First-principles data

r2SCAN meta-GGA predicts that a freestanding 0.83-nm-thick (010)-oriented thin film of orthorhombic nickel monosilicide (space group No. 62) ([001] transport, 5 ML slab, 300 K) (remark: not checked against measurements) has a ballistic conductance per width of 4.55 G₀/nm, a ballistic conductance per cross-sectional area of 0.423 ×10¹⁵ S/m², a ratio to the bulk's ballistic conductance per area of 0.841 and a ratio to the bulk's conductivity (at the same constant relaxation time) of 0.498.
HSE06 on r2SCAN geometries predicts that an O atom (bonded to 2 Ga and 2 Zn at 1.94 to 2.05 Å) in amorphous In-Ga-Zn-O (In:Ga:Zn = 4:2:3) (defect-free, melt-quenched sample 1) (remark: such values missed their lab check; a learned potential made the glass) has a quadrupole coupling C_Q of ¹⁷O of -1.95 MHz.
r2SCAN with HSE06 band edges gives La at the Si position (La<sub>Si</sub>) in alpha-trisilicon tetranitride (space group No. 159) (at the 6c position, 4 × N at ⟨d⟩ = 1.74 Å, under the growth limit most favourable to the dopant (Δμ_La = -3.27 eV, Δμ_Si = -1.6 eV, zero = pure element)) (remark: not converged with the cell's size; an unsure finite-size correction; not checked against measurements) a formation energy with Fermi level at valence band top (charge +3) of 4.20 eV.
HSE06 hybrid DFT predicts that the Sn–vacancy complex (Sn<sub>Si</sub>–Va<sub>O</sub>) in quartz (silicon dioxide) (space group No. 154) (charge +1, spin 1/2, about C1 symmetry, nucleus: O with 1 Si at 1.60 Å and 1 Sn at 1.93 Å, 1.93 Å from the atom with the most spin) (remark: this charge is never the stable one) has a principal ¹⁷O hyperfine value (smallest in size) of -51.9 MHz, a principal ¹⁷O hyperfine value (middle in size) of -52.5 MHz, a principal ¹⁷O hyperfine value (largest in size) of -86.9 MHz and a core-polarization part of the isotropic ¹⁷O hyperfine coupling of 8.13 MHz.
DFT (PBEsol) predicts that strontium-doped ZnO, rocksalt phase, doping level 25% of cation sites (0 GPa, Zn<sub>36</sub>Sr<sub>12</sub>O<sub>48</sub> quasirandom supercell, single configuration) (remark: the same calculation in HSE06 missed its lab check) has a computed band gap (counting any defect levels) of 1.42 eV.
RPBE ΔSCF on r2SCAN+rVV10 geometries predicts that an N atom (in H3NSi3; bonded to 3 Si, and to Ru of the surface) of reacted trisilylamine (split into H6NSi3 (on Ru) and 3 × H (on Ru)) on bare Ru(0001) (coverage 0.99 per nm²) (remark: not checked against measurements; other products may be lower) has a core-level N 1s binding-energy shift (relative to N bonded to 3 Si in gaseous SiH3(NSi2H6), after adding the adsorbate-free surface's work function) of -1.66 eV.
rev-vdW-DF2 predicts that the band of the Ge-H stretch of GeH3 bonded to Ge (one mode per cell) at the reacting site before the step GeH3* → GeH* + H2(g) (at two bonded surface atoms (Ge-GeH3 and Ge-H)) on otherwise H-covered Si(110) (1.3 nm² cell) has a mean length of the stretching bonds of 1.537 Å.
r2SCAN meta-GGA gives Si substituting for Al at the Al<sub>3</sub>Sc(111)/Ti-terminated TiN(111) coincidence interface (solute on an Al site 3.6 Å from the interface, one per 0.87 nm², 1:4 cell match, 0° rotation, TiN strain -3.4% and -3.4%) (remark: not checked against measurements; an idealized interface, with no sites tried inside the TiN) a segregation energy from a substitutional site in bulk Al3Sc (negative if bound) of -0.09 eV.
transition-state theory on r2SCAN+rVV10 predicts that the reaction Si2H6(g) → Si2H5* + H* (dissociative adsorption) at the two atoms of one dimer (bare Si and bare Si) on clean Si0.5Ge0.5(001)-2×1 (2.46 nm² cell) (remark: this method missed its lab check on barriers; one random arrangement of the alloy) has a log10 of the rate constant of crossing the barrier in s⁻¹ (from the adsorbed state, 800 °C) of 10.7 and a log10 of the rate constant of crossing the barrier in s⁻¹ (from the adsorbed state, 1000 °C) of 10.9.
HSE06 (partly with r2SCAN force constants) + T-matrix and Boltzmann transport gives Mo on Zn's site in wurtzite ZnO (space group P63mc) (charge +4, no free-carrier scattering, 1e20 defects/cm³) (remark: the same calculation in r2SCAN missed its lab check on dopants that give free carriers; the defect's scattering is probably a little low; the change in the bonds probably reaches beyond the atoms calculated; rough, as an atom is too loosely held to be harmonic) a lattice thermal conductivity at 300 K (perpendicular to c) of 18.8 W/(m K) and a lattice thermal conductivity at 300 K (along c) of 18.7 W/(m K).
ωB97M-V with measured sublimation enthalpies and rev-vdW-DF2's formation energy of the solid gives the reaction 5 TaF5(g) + 37/4 SiHCl3(g) + 37/4 H2(g) → Ta5Si3(s) + 25/4 SiF4(g) + 111/4 HCl(g) (remark: this method missed its lab check) a reaction enthalpy at 298 K of 8.62 eV.
rev-vdW-DF2 gives Si<sub>2</sub>H<sub>6</sub>* + I* -> SiH<sub>3</sub>SiH<sub>2</sub>* + HI* on Cu (111) (remark: not checked against measurements; an adsorbate has partly split) a reaction energy (each species adsorbed separately) of 1.46 eV.